* NiPtZr2Si4 [Pm, monoclinic], (100)-plane biaxial strain: +3%: r²SCAN longest distance from Ni to its first shell of neighbours 2.524 Å, strain normal to the (100) plane -2.597 %
* NiPt4Co2Fe [P2/m, monoclinic], (100)-plane biaxial strain: +1%: GGA-PBEsol longest distance from Ni to its first shell of neighbours 2.698 Å, strain normal to the (100) plane -0.938 %
* Ni2Cu3 [Immm], +2% biaxial strain in the (100) plane: GGA-PBEsol longest distance from Ni to its first shell of neighbours 2.565 Å, strain normal to the (100) plane -1.358 %
* Cu7Ni3 [C2/m, monoclinic], (010)-plane biaxial strain: +3%: r²SCAN longest distance from Ni to its first shell of neighbours 2.597 Å, strain normal to the (010) plane -4.437 %
* InAg6Ni3Sb [Cm, monoclinic], +1% uniaxial strain parallel to [010]: r²SCAN longest distance from Ni to its first shell of neighbours 3.014 Å
* Ga2Ni4La3 [C2/m, monoclinic], (100)-plane biaxial strain: +1.6%: r²SCAN longest distance from Ni to its first shell of neighbours 3.252 Å, strain normal to the (100) plane -2.111 %
* NiZr3O [Cmcm, orthorhombic], +0.5% uniaxial strain parallel to [100]: r²SCAN longest distance from Ni to its first shell of neighbours 2.662 Å, mean transverse strain -0.140 %
* Al5NiAgBa [C2/m, monoclinic], +1.5% uniaxial strain parallel to [010]: r²SCAN longest distance from Ni to its first shell of neighbours 2.510 Å, mean transverse strain -0.251 %
* In2PdNi [Pmm2, orthorhombic], (001)-plane biaxial strain: -0.5%: r²SCAN longest distance from Ni to its first shell of neighbours 3.198 Å, strain normal to the (001) plane 0.504 %